First-principles data

Task: estimate the r2SCAN + spin-orbit coupling result for electrons in the conduction band of skutterudite CoP3 (remark: The undoped crystal's own electrons and holes change the coefficient by 10 μV/K or more up to 10²⁰ per cm³ at 300 K, up to 10²¹ at 600 K and up to 10²¹ at 900 K, and the second set's often at heavier doping and lower temperature too. Those values, of which some even have their sign reversed, hang on the overlap, and on giving electrons and holes the same relaxation time. r2SCAN can close a real gap. HSE06 gives these bands a gap of 0.17 eV).
Answer: thermoelectric power at 900 K and a carrier density of 1e+18 cm⁻³ 11 μV/K, thermoelectric power at 900 K and a carrier density of 1e+19 cm⁻³ 4 μV/K, thermoelectric power at 900 K and a carrier density of 1e+20 cm⁻³ -59 μV/K and thermoelectric power at 900 K and a carrier density of 1e+21 cm⁻³ -171 μV/K

Task: estimate the r2SCAN + spin-orbit coupling result for electrons in KYGeS4 (P21).
Answer: thermoelectric power at 900 K and a carrier density of 1e+18 cm⁻³ -725 μV/K, thermoelectric power at 900 K and a carrier density of 1e+19 cm⁻³ -527 μV/K, thermoelectric power at 900 K and a carrier density of 1e+20 cm⁻³ -329 μV/K and thermoelectric power at 900 K and a carrier density of 1e+21 cm⁻³ -130 μV/K

Task: estimate the r2SCAN + spin-orbit coupling result for electrons in Ca3GaN3 (P63/m).
Answer: thermoelectric power at 900 K and a carrier density of 1e+18 cm⁻³ -473 μV/K, thermoelectric power at 900 K and a carrier density of 1e+19 cm⁻³ -280 μV/K and thermoelectric power at 900 K and a carrier density of 1e+20 cm⁻³ -115 μV/K

Q: What does r2SCAN + spin-orbit coupling give for electrons in the conduction band of TeSe3O (P1, #1)?
A: The thermoelectric power at 900 K and a carrier density of 1e+18 cm⁻³ is -741 μV/K, the thermoelectric power at 900 K and a carrier density of 1e+19 cm⁻³ is -548 μV/K, the thermoelectric power at 900 K and a carrier density of 1e+20 cm⁻³ is -349 μV/K and the thermoelectric power at 900 K and a carrier density of 1e+21 cm⁻³ is -148 μV/K.

Task: estimate the r2SCAN + spin-orbit coupling result for holes in Ca3Pb (Pm-3m, #221) (remark: The undoped crystal's own electrons and holes change the coefficient by 10 μV/K or more up to 10²⁰ per cm³ at 300 K, up to 10²¹ at 600 K and up to 10²¹ at 900 K, and the second set's often at heavier doping and lower temperature too. Those values, of which some even have their sign reversed, hang on the overlap, and on giving electrons and holes the same relaxation time. r2SCAN can close a real gap. HSE06 gives these bands no gap).
Answer: thermoelectric power at 900 K and a carrier density of 1e+18 cm⁻³ -35 μV/K, thermoelectric power at 900 K and a carrier density of 1e+19 cm⁻³ -34 μV/K, thermoelectric power at 900 K and a carrier density of 1e+20 cm⁻³ -26 μV/K and thermoelectric power at 900 K and a carrier density of 1e+21 cm⁻³ 46 μV/K

Task: estimate the HSE06 + spin-orbit coupling result for electrons in the conduction band of YGaF6 (Fm-3m, #225).
Answer: thermoelectric power at 900 K and a carrier density of 1e+18 cm⁻³ -570 μV/K, thermoelectric power at 900 K and a carrier density of 1e+19 cm⁻³ -373 μV/K and thermoelectric power at 900 K and a carrier density of 1e+20 cm⁻³ -185 μV/K

Q: What does HSE06 + spin-orbit coupling give for holes in B3 BeS?
A: The thermoelectric power at 900 K and a carrier density of 1e+18 cm⁻³ is 730 μV/K, the thermoelectric power at 900 K and a carrier density of 1e+19 cm⁻³ is 532 μV/K, the thermoelectric power at 900 K and a carrier density of 1e+20 cm⁻³ is 336 μV/K and the thermoelectric power at 900 K and a carrier density of 1e+21 cm⁻³ is 156 μV/K.

Task: estimate the HSE06 + spin-orbit coupling result for holes in Cu2HgSiSeS3 (Cm, #8).
Answer: thermoelectric power at 900 K and a carrier density of 1e+18 cm⁻³ 759 μV/K, thermoelectric power at 900 K and a carrier density of 1e+19 cm⁻³ 562 μV/K, thermoelectric power at 900 K and a carrier density of 1e+20 cm⁻³ 367 μV/K and thermoelectric power at 900 K and a carrier density of 1e+21 cm⁻³ 190 μV/K

Q: What does HSE06 + spin-orbit coupling give for electrons in the conduction band of pseudobrookite MgTi2O5?
A: The thermoelectric power at 900 K and a carrier density of 1e+18 cm⁻³ is -766 μV/K, the thermoelectric power at 900 K and a carrier density of 1e+19 cm⁻³ is -568 μV/K, the thermoelectric power at 900 K and a carrier density of 1e+20 cm⁻³ is -369 μV/K and the thermoelectric power at 900 K and a carrier density of 1e+21 cm⁻³ is -173 μV/K.

Q: What does r2SCAN + spin-orbit coupling give for holes in Na2AuBi (Cmcm, #63) (remark: The undoped crystal's own electrons and holes change the coefficient by 10 μV/K or more up to 10¹⁸ per cm³ at 300 K, up to 10¹⁹ at 600 K and up to 10²⁰ at 900 K, and the second set's often at heavier doping and lower temperature too. Those values hang on the gap, and on giving electrons and holes the same relaxation time. r2SCAN usually makes a gap too narrow. HSE06 gives these bands a gap of 0.39 eV)?
A: The thermoelectric power at 900 K and a carrier density of 1e+18 cm⁻³ is 7 μV/K, the thermoelectric power at 900 K and a carrier density of 1e+19 cm⁻³ is 71 μV/K, the thermoelectric power at 900 K and a carrier density of 1e+20 cm⁻³ is 219 μV/K and the thermoelectric power at 900 K and a carrier density of 1e+21 cm⁻³ is 95 μV/K.

Task: estimate the r2SCAN + spin-orbit coupling result for electrons in LiHgPO4 (P-421m).
Answer: thermoelectric power at 900 K and a carrier density of 1e+18 cm⁻³ -535 μV/K, thermoelectric power at 900 K and a carrier density of 1e+19 cm⁻³ -338 μV/K and thermoelectric power at 900 K and a carrier density of 1e+20 cm⁻³ -157 μV/K

Task: estimate the r2SCAN + spin-orbit coupling result for holes in SrMg2WN4 (Pmn21).
Answer: thermoelectric power at 900 K and a carrier density of 1e+18 cm⁻³ 827 μV/K, thermoelectric power at 900 K and a carrier density of 1e+19 cm⁻³ 629 μV/K, thermoelectric power at 900 K and a carrier density of 1e+20 cm⁻³ 431 μV/K and thermoelectric power at 900 K and a carrier density of 1e+21 cm⁻³ 235 μV/K

Task: estimate the HSE06 + spin-orbit coupling result for electrons in the conduction band of Ga4SnO8 (C2/m, #12).
Answer: thermoelectric power at 900 K and a carrier density of 1e+18 cm⁻³ -476 μV/K, thermoelectric power at 900 K and a carrier density of 1e+19 cm⁻³ -282 μV/K and thermoelectric power at 900 K and a carrier density of 1e+20 cm⁻³ -113 μV/K

Q: What does r2SCAN + spin-orbit coupling give for electrons in the conduction band of 6H-SiC (P6_3mc, #186)?
A: The thermoelectric power at 900 K and a carrier density of 1e+18 cm⁻³ is -680 μV/K, the thermoelectric power at 900 K and a carrier density of 1e+19 cm⁻³ is -482 μV/K, the thermoelectric power at 900 K and a carrier density of 1e+20 cm⁻³ is -285 μV/K and the thermoelectric power at 900 K and a carrier density of 1e+21 cm⁻³ is -107 μV/K.

Task: estimate the HSE06 + spin-orbit coupling result for holes in RhAsTe (P213).
Answer: thermoelectric power at 900 K and a carrier density of 1e+18 cm⁻³ 519 μV/K, thermoelectric power at 900 K and a carrier density of 1e+19 cm⁻³ 488 μV/K, thermoelectric power at 900 K and a carrier density of 1e+20 cm⁻³ 298 μV/K and thermoelectric power at 900 K and a carrier density of 1e+21 cm⁻³ 129 μV/K

Q: What does r2SCAN + spin-orbit coupling give for electrons in the conduction band of YBi3V4O16 (C222, #21)?
A: The thermoelectric power at 900 K and a carrier density of 1e+18 cm⁻³ is -765 μV/K, the thermoelectric power at 900 K and a carrier density of 1e+19 cm⁻³ is -566 μV/K, the thermoelectric power at 900 K and a carrier density of 1e+20 cm⁻³ is -368 μV/K and the thermoelectric power at 900 K and a carrier density of 1e+21 cm⁻³ is -168 μV/K.

Task: estimate the HSE06 + spin-orbit coupling result for holes in Cu2SnTe3 (Imm2, #44).
Answer: thermoelectric power at 900 K and a carrier density of 1e+18 cm⁻³ -27 μV/K, thermoelectric power at 900 K and a carrier density of 1e+19 cm⁻³ -11 μV/K, thermoelectric power at 900 K and a carrier density of 1e+20 cm⁻³ 106 μV/K and thermoelectric power at 900 K and a carrier density of 1e+21 cm⁻³ 79 μV/K

Task: estimate the r2SCAN + spin-orbit coupling result for holes in moganite (SiO2) (remark: The holes are so heavy that they may hop rather than move in bands, which the calculation assumes).
Answer: thermoelectric power at 900 K and a carrier density of 1e+18 cm⁻³ 883 μV/K, thermoelectric power at 900 K and a carrier density of 1e+19 cm⁻³ 685 μV/K, thermoelectric power at 900 K and a carrier density of 1e+20 cm⁻³ 486 μV/K and thermoelectric power at 900 K and a carrier density of 1e+21 cm⁻³ 288 μV/K

Task: estimate the HSE06 + spin-orbit coupling result for electrons in the conduction band of triclinic CaGe2O5.
Answer: thermoelectric power at 900 K and a carrier density of 1e+18 cm⁻³ -504 μV/K, thermoelectric power at 900 K and a carrier density of 1e+19 cm⁻³ -309 μV/K and thermoelectric power at 900 K and a carrier density of 1e+20 cm⁻³ -133 μV/K

Task: estimate the r2SCAN + spin-orbit coupling result for electrons in the conduction band of Sr2TiO3F2 (P4/nmm, #129).
Answer: thermoelectric power at 900 K and a carrier density of 1e+18 cm⁻³ -647 μV/K, thermoelectric power at 900 K and a carrier density of 1e+19 cm⁻³ -449 μV/K, thermoelectric power at 900 K and a carrier density of 1e+20 cm⁻³ -251 μV/K and thermoelectric power at 900 K and a carrier density of 1e+21 cm⁻³ -69 μV/K

Q: What does r2SCAN + spin-orbit coupling give for holes in Mg3HgO4 (Cmmm, #65) (remark: The undoped crystal's own electrons and holes change the coefficient by 10 μV/K or more up to 10¹⁸ per cm³ at 900 K, and the second set's often at heavier doping and lower temperature too. Those values hang on the gap, and on giving electrons and holes the same relaxation time. r2SCAN usually makes a gap too narrow. HSE06 gives these bands a gap of 2.09 eV)?
A: The thermoelectric power at 900 K and a carrier density of 1e+18 cm⁻³ is 732 μV/K, the thermoelectric power at 900 K and a carrier density of 1e+19 cm⁻³ is 553 μV/K, the thermoelectric power at 900 K and a carrier density of 1e+20 cm⁻³ is 356 μV/K and the thermoelectric power at 900 K and a carrier density of 1e+21 cm⁻³ is 174 μV/K.

Task: estimate the HSE06 + spin-orbit coupling result for holes in PbC4NH5S2 (P-1, #2).
Answer: thermoelectric power at 900 K and a carrier density of 1e+18 cm⁻³ 712 μV/K, thermoelectric power at 900 K and a carrier density of 1e+19 cm⁻³ 514 μV/K, thermoelectric power at 900 K and a carrier density of 1e+20 cm⁻³ 316 μV/K and thermoelectric power at 900 K and a carrier density of 1e+21 cm⁻³ 119 μV/K

Task: estimate the r2SCAN + spin-orbit coupling result for electrons in Ag3PSe4 (Pmn21) (remark: The undoped crystal's own electrons and holes change the coefficient by 10 μV/K or more up to 10¹⁸ per cm³ at 900 K, and the second set's often at heavier doping and lower temperature too. Those values hang on the gap, and on giving electrons and holes the same relaxation time. r2SCAN usually makes a gap too narrow. HSE06 gives these bands a gap of 1.40 eV).
Answer: thermoelectric power at 900 K and a carrier density of 1e+18 cm⁻³ -406 μV/K, thermoelectric power at 900 K and a carrier density of 1e+19 cm⁻³ -257 μV/K and thermoelectric power at 900 K and a carrier density of 1e+20 cm⁻³ -128 μV/K

Q: What does HSE06 + spin-orbit coupling give for electrons in In2TeSe (P-6m2)?
A: The thermoelectric power at 900 K and a carrier density of 1e+18 cm⁻³ is -313 μV/K, the thermoelectric power at 900 K and a carrier density of 1e+19 cm⁻³ is -188 μV/K and the thermoelectric power at 900 K and a carrier density of 1e+20 cm⁻³ is -74 μV/K.